Calculated properties

DFT-PBEsol gives an atom of nickel replacing aluminum at the coincidence interface joining the (111) face of Al3Sc to the (0001) face of titanium (one solute atom per 0.87 nm², matched at 1:4 surface cells, rotated by 0°, Ti strained by -1.6% and -1.6%) (remark: not checked against measurements; an idealized interface, with no sites tried inside the Ti) a segregation energy from a substitutional site in bulk Al3Sc (negative if bound) (most stable site) of 0.32 eV.
TASK predicts that B substituting for the Ge atom at a dangling-bond site (three Ge back bonds) near the GeO2/Ge(001) interface (0.8 Å into the Ge from interface 1) (remark: one site in one model; the same calculation in HSE06 missed its lab check) has a transition level above valence band of Ge (0/-1) of 0.24 eV.
r2SCAN-D4/SMD//B3LYP-D4 predicts that the aqueous oxidation of the Si-H bond of Si-H on the dimer of a nine-atom cage cut from Si(100) and capped with H (a cluster model of silicon) by H2O2 with HF (3 further explicit waters, etchant at 1 mol/L, its parts already together, one-step oxidation) (remark: this method missed its lab check) has a Gibbs energy of the reactant complex relative to the separated reactants (25 °C) of 21.7 kJ/mol, a Gibbs energy of the transition state relative to the separated reactants (Si-O forms, H-O forms, Si-H breaks, O-O breaks and 4 H transfers, 25 °C) of 97.2 kJ/mol and a Gibbs energy of the product complex relative to the separated reactants (25 °C) of -384.3 kJ/mol.
LAK on r2SCAN geometries gives a Zn atom (bonded to 4 O; 3.70 Å from the defect) at an O vacancy (charge +2; the missing O was bonded to 4 Zn; nearest metals Zn at 2.0 Å, Zn at 2.2 Å, Zn at 2.6 Å, Zn at 2.9 Å and Zn at 3.3 Å) in amorphous Ga-Zn oxide (Ga:Zn = 1:5) (remark: such values missed their lab check; a learned potential made the glass) a quadrupole coupling C_Q of ⁶⁷Zn of -29.7 MHz.
r2SCAN ΔSCF on r2SCAN+rVV10 geometries predicts that an N atom (bonded to 2 C and Si; N-C 1.48 Å, N-Si 1.77 Å) of intact adsorbed SiH2(NEt2)2 on H_fcc/Ru(0001) at θ_H = 1 (coverage 0.63 per nm²) (remark: not checked against measurements; at best metastable, as a reacted form is lower) has a core-level N 1s binding-energy shift (relative to N bonded to 2 C and Si in gaseous SiH2(NEt2)2, after adding the adsorbate-free surface's work function) of -0.45 eV, an initial-state part of the N 1s shift (relative to N bonded to 2 C and Si in gaseous SiH2(NEt2)2, after adding the adsorbate-free surface's work function) of 2.04 eV and a final-state (screening) part of the N 1s shift (relative to N bonded to 2 C and Si in gaseous SiH2(NEt2)2, after adding the adsorbate-free surface's work function) of -2.49 eV.
r2SCAN on HSE06 geometries predicts that the Si_Al–Hf_Al complex in theta-Al2O3 in #12 (charge +1, spin 1/2, on the Al site with 4 O at a mean 1.77 Å and the Al site with 6 O at a mean 1.93 Å, about Cs symmetry, nucleus: O with 3 Al at 1.78 to 1.84 Å, 3.14 Å from the atom with the most spin) (remark: this charge is never the stable one; in a test radical the isotropic part was over 25% off the all-electron value) has an isotropic ¹⁷O hyperfine coupling a of -107 MHz and an axial ¹⁷O hyperfine coupling b (A∥ = a + 2b) of -10.2 MHz.
hybrid DFT (HSE06) predicts that the point defect Ag_Si in quartz (SiO2) in #154 (net spin 1 μB at charge 0 and 0 μB at charge -1) (remark: a lower electronic state was found; such values missed their lab check) has a relaxation energy (charge 0, from the geometry of charge -1) of 1.10 eV, a Huang Rhys factor (charge 0, from the geometry of charge -1) of 54, an effective phonon energy (charge 0, along the 0/-1 configuration coordinate) of 15 meV, a relaxation energy (charge -1, from the geometry of charge 0) of 1.06 eV, a Huang Rhys factor (charge -1, from the geometry of charge 0) of 41 and an effective phonon energy (charge -1, along the 0/-1 configuration coordinate) of 19 meV.
HSE06 on r2SCAN geometries predicts that an In atom (bonded to 7 O at 2.13 to 2.59 Å) in amorphous In-Ga-Zn-O (In:Ga:Zn = 1:2:1) (defect-free, quenched sample 5) (remark: such values missed their lab check, which had only other elements; a learned potential made the glass; the sign means little, as η is near 1) has a quadrupole coupling C_Q of ¹¹⁵In of -209 MHz.
ωB97X-D3(BJ) gives the protolytic ligand substitution of Co(CH2CHCH2)(CO)3(g) with (CH3)3CNH2(g) that produces Co((CH3)3CNH)(CO)3(g) and releases CH3CHCH2(g) an activation entropy at 298 K and 1 bar (from separated reactants, singlet path) of -186.4 J/(mol K) and a zero-point contribution to the activation enthalpy (from separated reactants, singlet path) of -8.8 kJ/mol.
PBEsol on r2SCAN+rVV10 geometries gives a shorted capacitor of polar (Pca21) HfO2 (111) between Pd(111) electrodes (6 cation planes thick, fcc Pd strained to fit the film, abrupt single-domain model, polarization counted from cubic fluorite) (remark: not checked against measurements) an out-of-plane electric field in the film (negative if it opposes the polarization) of -1.1 MV/cm.
DFT (r2SCAN) gives Cu on In's site at the P core of the 30° Shockley partial in InP in F-43m (Burgers vector 1/6⟨112⟩, line along ⟨110⟩, glide plane (111), core structure: glide set, with its core atoms paired along the line, one defect per 16.7 Å of line) (remark: this method missed its lab check in Si; includes the potential of a charged line, which depends on the cell) a binding energy to the dislocation (positive if they attract, Fermi level 0.49 eV above the valence band) of 0.57 eV and a binding energy to the dislocation (positive if they attract, Fermi level 0.99 eV above the valence band) of 0.38 eV.
DFT (r2SCAN) predicts that the point defect Ti_i in rutile GeO2 has a Bader charge of the Ti atom (defect charge +4) of 2.27 e and a Bader charge of the Ti atom (defect charge +2) of 2.00 e.
r2SCAN ΔSCF on r2SCAN+rVV10 geometries predicts that a surface Ni atom (bonded to H and 9 Ni, and to N of the adsorbate; 0.2 Å above the adsorbate-free surface's top heavy atom) beside the adsorbed product of the step N2H4 → NHNH2* + H* (N2H4 dissociates at a bond to H) on clean Ni(111) surface (coverage 1.20 per nm²) (remark: the product may have lower forms; about the mean of a spin-split line) has a core-level Ni 2p3/2 binding-energy shift (relative to the substrate's own line) of 0.17 eV, an initial-state part of the Ni 2p3/2 shift (relative to the substrate's own line) of -0.11 eV and a final-state (screening) part of the Ni 2p3/2 shift (relative to the substrate's own line) of 0.28 eV.
RPBE on r2SCAN geometries predicts that Sc on W's site in WN in Pm-3m (rich limits set by the pure elements or spontaneous vacancies, ignoring other compounds) (remark: not checked against measurements) has a solution energy (W-rich, Sc from bulk Sc) of -0.65 eV and a solution energy (N-rich, Sc from bulk Sc) of -1.12 eV.
DFT (r2SCAN) gives fluorine incorporated in place of oxygen in an amorphous InGaZnO4 network quenched at 3 kelvin per picosecond (at an O site originally bonded to Ga at 1.89 Å, Ga at 1.89 Å, Ga at 1.92 Å, Fermi level at the conduction band minimum, against ½F2 and ½O2) (remark: a learned potential made the glass; not checked against measurements; one site in one model; includes a lasting rearrangement of the glass) a formation energy (charge +1) of -1.57 eV.
BEEF-vdW on rev-vdW-DF2 geometries predicts that an ordered monolayer of the carboxylic acid C3H6O2 (R-COOH → RCOO* + H*, R = ethyl, H* on a surface anion) on adsorbate-free rutile-type TiO2(110) (remark: not checked against measurements; sensitive to the slab's thickness; a small difference, which magnifies errors; at one density or more, not every molecule is bonded to the surface; at one density or more, protons moved, so the layer isn't quite the equation's product) has a reaction energy per added molecule (on going from 3.49 to 5.23 per nm², negative if favourable) of -0.8 eV.
LAK ΔSCF on r2SCAN geometries predicts that a Ga atom (neighbours O at 1.85, 1.86 and 1.87 Å; H at 1.62 Å; nearest metal Ga at 3.05 Å; 1.62 Å from the defect) at an O vacancy holding one H (charge +1; as H on metal; the missing O was bonded to 2 In and 2 Ga; nearest metals Ga at 1.9 Å, Ga at 2.2 Å, In at 2.4 Å, In at 2.4 Å and Zn at 3.5 Å) in amorphous In-Ga-Zn-O (In:Ga:Zn = 2:3:1) (remark: not checked against measurements; a learned potential made the glass; without the cell's charged background, about 0.2 eV higher per unit of positive charge) has a core-level Ga 2p binding-energy shift (relative to its element's mean in the defect-free film) of 0.66 eV.
r2SCAN+rVV10//rev-vdW-DF2 gives RhAl(110) (Al/Rh-terminated, 3.0 PF3 per nm² precoverage) with adsorbed AlH3(N(CH3)3) (1.01 nm² cell) (remark: the same calculation in rev-vdW-DF2 missed its lab check on clean surfaces; it may split as it lands) a change in adsorption energy from the clean surface (positive if weaker) of 0.14 eV.
RPBE predicts that one adsorbed Nb atom on an Mo(100) substrate (remark: the same calculation in r2SCAN+rVV10 missed its lab check on metal adatoms) has an adsorption energy from the free atom (negative if bound) of -6.570 eV.
r2SCAN+rVV10 predicts that the etch step *TaOF + *F → TaOF2(g) (the Ta is an adatom, and takes F from the terrace) on Ta(110) at a terrace loading of 0.8 F/nm² (1.23 nm² cell) (remark: not checked against measurements; its electronic state is in doubt; the product is barely a minimum) has a reaction energy (to the adsorbed products, before desorption) of 0.66 eV.
r2SCAN+rVV10 gives SiH2(NHtBu)2 adsorbed on bare Cu2O(111) (coverage 0.81 per nm², reacted: split into SiC8H21N2 (on Cu and O) and OH (with O from the surface, unbound), 1 Si-H bond opened) (remark: not checked against measurements; other products may be lower) a reactive adsorption energy from the gas (negative if exothermic) of -3.07 eV.
PW6B95-D3(BJ)//ωB97X-D3(BJ) predicts that the gas-phase reaction of CoH(PF3)3 with NH3 giving the oxidative-addition product CoH2(NH2)(PF3)3 (remark: the same calculation in ωB97M-V missed its lab check on transition metals' reaction enthalpies; a species has a lower, rearranged form; the path may end in a higher isomer of the product; a species is a high-lying quintet, not what would really form) has a reaction enthalpy at 298 K of 277.5 kJ/mol.
PBEsol on HSE06 geometries gives Mn on Ga's site next to O on N's site in wurtzite GaN in P63mc (charge +1, spin 2, about Cs symmetry, nucleus: Ga with 4 N at 1.94 to 1.98 Å, 3.24 Å from the atom with the most spin) a quadrupole coupling eQVzz/h of ⁶⁹Ga of 8.57 MHz and a net spin on the atom (in its Voronoi cell) of 0.011 electrons.
DFT (r2SCAN) gives P42/nmc-phase ZrO2 whose cation sites are 18.8% Tm and whose O sites are 4.69% vacant, the vacancies compensating the dopant (stress-free, one quasi-random Zr26Tm6O61 cell) (remark: the same calculation in r2SCAN+rVV10 missed its lab check; the polar phase is strongly distorted; the tetragonal cell has distorted in this method; nearer to cubic than to tetragonal) an energy relative to the polar Pca21 phase of -59.7 meV per formula unit.
ωB97M-V/SMD//B3LYP-D4 predicts that Si–O bond cleavage by aqueous OH⁻ in the low-k organosilicate cluster model Si(CH3)(OH)2-OSiH3 (2 further explicit waters, etchant at 1 mol/L, associative path) (remark: this method missed its lab check) has a Gibbs energy of the reactant complex relative to the separated reactants (25 °C) of -16.5 kJ/mol, a Gibbs energy of the first transition state relative to the separated reactants (Si-O forms, 25 °C) of 38.0 kJ/mol, a Gibbs energy of the intermediate relative to the separated reactants (adduct, 25 °C) of 16.3 kJ/mol, a Gibbs energy of the second transition state relative to the separated reactants (Si-O breaks, 25 °C) of 26.1 kJ/mol and a Gibbs energy of the product complex relative to the separated reactants (25 °C) of -23.2 kJ/mol.
r2SCAN+rVV10 + harmonic transition-state theory on rescaled rev-vdW-DF2 geometries and vibrations predicts that N diffusion into the Al-terminated Al3Ti(110) surface (1.4 N atoms/nm², from its most stable site up to 2.15 Å deep to that 2.15 to 5 Å deep) (remark: not checked against measurements) has a log10 of the rate constant in s⁻¹ (200 °C) of -5.1, a log10 of the rate constant in s⁻¹ (300 °C) of -2.0 and a log10 of the rate constant in s⁻¹ (400 °C) of 0.2.
DFT (r2SCAN) predicts that an O atom (of a hydroxyl; neighbours Ga at 1.88 Å (which has 4 O), Zn at 2.02 Å (4 O); H at 0.980 Å; 0.98 Å from the defect) at interstitial H (charge +1; as a hydroxyl; nearest metals Ga at 2.4 Å, Zn at 2.4 Å, Ga at 2.6 Å, Ga at 3.1 Å and Ga at 3.3 Å) in amorphous Ga-Zn oxide (Ga:Zn = 2:1) (remark: such values missed their lab check; a learned potential made the glass) has a quadrupole coupling C_Q of ¹⁷O of -5.81 MHz and a field-gradient asymmetry η of 0.88.
a mean-field microkinetic model on rev-vdW-DF2 (worse than guessing on published processes) predicts that thermal, non-plasma ALD of copper films on Cu(111) from Cu(hfac)(cod) and SiH4 in sequence (doses: 10 Pa for 2 s then 100 Pa for 10 s, with 5 s purges, cod: 1,5-cyclooctadiene, hfac: hexafluoroacetylacetonate) (remark: this model missed its lab check; the precursor already loosens a ligand as it lands; the model has no sink for the precursor's carbon, so any that stays limits growth; no growth of Cu, with solid C favoured; that may be false, as this functional puts deposition too far uphill; not yet steady) has a net Cu growth per cycle (100 °C) of 0.021 atoms/nm² and a net Cu growth per cycle (200 °C) of 0.040 atoms/nm².
harmonic transition-state theory on optB88-vdW//rev-vdW-DF2 gives the Cl-transfer step from adsorbed BHCl to the Rh(100) surface, BHCl* → BH* + Cl* (remark: the same calculation in rev-vdW-DF2 missed its lab check on barriers) a log10 of the forward rate constant in s⁻¹ (200 °C) of 12.6, a log10 of the forward rate constant in s⁻¹ (300 °C) of 12.7, a log10 of the forward rate constant in s⁻¹ (400 °C) of 12.7 and a log10 of the backward rate constant in s⁻¹ (300 °C, per site at unit coverages) of 2.2.
BEEF-vdW on rev-vdW-DF2 geometries gives an ordered monolayer of the thiol C11H22S (R-SH → RS* + ½ H2, R = undec-10-enyl) on bare Al(111) surface (remark: not checked against measurements; a thicker slab binds a little more weakly; a small difference, which magnifies errors) a reaction energy per added molecule (on going from 3.63 to 4.15 per nm², negative if favourable) of -1.3 eV and a reaction energy per added molecule (on going from 4.15 to 4.84 per nm², negative if favourable) of -0.6 eV.
DFT (r2SCAN) predicts that the point defect Ni_i in monoclinic HfO2 in #14 (net spin 1 μB at charge +3 and 0 μB at charge +2) (remark: such values missed their lab check) has an effective phonon energy (charge +3, along the +3/+2 configuration coordinate) of 23 meV, a relaxation energy (charge +2, from the geometry of charge +3) of 0.95 eV, a Huang Rhys factor (charge +2, from the geometry of charge +3) of 25, an effective phonon energy (charge +2, along the +3/+2 configuration coordinate) of 30 meV and an emission width at 0 K (electron capture at charge +3) of 0.50 eV.
DD-r2SCAN gives the point defect Pt_Al in w-AlN (net spin 3 μB at charge 0 and 2 μB at charge -1) (remark: such values missed their lab check) a vertical emission energy if radiative (electron capture at charge 0) of 2.68 eV, a vertical photoionization energy (electron release from charge -1) of 3.96 eV, a vertical emission energy if radiative (hole capture at charge -1) of 2.69 eV and a vertical photoionization energy (hole release from charge 0) of 3.96 eV.